Calculated properties

formula  functional  remark  rate per path of descending the step by a hop (25 °C) [s⁻¹]  rate per path of descending the step by a hop (100 °C) [s⁻¹]  rate per path of descending the step by a hop (250 °C) [s⁻¹]  rate per path of descending the step by a hop (400 °C) [s⁻¹]
single Rh atom adsorbed at a close-packed step of Ir(100)  transition-state theory on RPBE with r2SCAN+rVV10's prefactor  the same calculation in r2SCAN+rVV10 missed its lab check on barriers  1.3e-08  0.00016  7.5  2900
isolated Ru adatom at the B-type step (triangular microfacet) on Rh(111)  transition-state theory on r2SCAN+rVV10 with PBEsol's prefactor  this method missed its lab check on barriers; the adatom is metastable, as it's lower once it enters or rearranges the surface; the program warned about an electronic state; functionals disagree on its spin; the slab's magnetism may be an artefact  17000  670000  4.5e+07  4.6e+08
single Al atom adsorbed at a close-packed step of Mo(110)  transition-state theory on PBEsol with r2SCAN+rVV10's prefactor  the same calculation in r2SCAN+rVV10 missed its lab check on barriers  0.00021  0.42  2500  310000
isolated Rh adatom at the B-type step (triangular microfacet) on Cu(111)  transition-state theory on r2SCAN+rVV10  this method missed its lab check on barriers; the adatom is metastable, as it's lower once it enters or rearranges the surface  0.047  27  36000  2e+06
single titanium adatom at an A-type step, with its square microfacet, on Ru(0001)  transition-state theory on r2SCAN+rVV10 with PBEsol's prefactor  this method missed its lab check on barriers; the slab's magnetism may be an artefact  58  8200  2.3e+06  5.2e+07
lone Pt adatom at an A-type step edge on the Pt(111) surface  transition-state theory on r2SCAN+rVV10 with PBEsol's prefactor  this method missed its lab check on barriers; the slab's magnetism may be an artefact  7700  370000  3e+07  3.5e+08